| Formula | Case | Method | Remark | Energy change on reactive adsorption of the gas-phase molecule (negative if exothermic) [eV] |
|---|---|---|---|---|
| atomic Cl adsorbed on 4H-SiC(0001), with one H on each top Si atom | coverage 1.02 per nm², reacted: HCl (with H from the surface, unbound) | ωB97M-V//r2SCAN+rVV10 | not checked against measurements; other products may be lower | -0.54 |
| Si(nPr)Cl3 adsorbed on dried amorphous SiO2, with strained, exposed Si and 1.4 free OH per nm² | coverage 0.69 per nm², reacted: split into SiC3H7Cl2 (on O) and Cl (on Si), 1 Si-Cl bond opened | ωB97M-V//r2SCAN+rVV10 | the same calculation in r2SCAN+rVV10 missed its lab check; one small patch, and a learned potential made the glass; the surface is metastable, as it has a lower form; other products may be lower | -3.32 |
| HCl adsorbed on hydroxylated monoclinic ZrO2(-111), with 4.5 bridging OH per nm² | coverage 0.75 per nm², reacted: split into Cl (on Zr) and H (on O), 1 Cl-H bond opened | HSE06-D3//r2SCAN+rVV10 | not checked against measurements | -1.96 |
| PhSH adsorbed on bare β-Mo2N(001) | coverage 0.69 per nm², reacted: split into C6H5S (on Mo) and H (on Mo), 1 S-H bond opened | rev-vdW-DF2 | the same calculation in r2SCAN+rVV10 missed its lab check; the surface is metastable, as it has a lower form; other products may be lower | -4.16 |